1. clean (-111)-oriented monoclinic HfO2 surface, surface Hf atom (bonded to 6 O, and to N of the adsorbate; 0.9 Å below the adsorbate-free surface's top heavy atom; one of 3 alike) beside the adsorbed product of the step Zr(NMe2)4 → Zr(NMe2)3* + NMe2*, adsorbate coverage of 0.76 per nm²: r²SCAN on r²SCAN+rVV10 geometries (remark: the product may have lower forms) ground-state Bader charge of Hf 2.61 e, Bader charge of Hf with the core hole (hole charge included) 2.72 e, initial-state Hf 4f7/2 CLS range over like atoms (max − min) 0.28 eV